Simulation summary

Mo4Re [C2/m], (100) surface, 19.1 Å film | PBEsol | work function 4.2 eV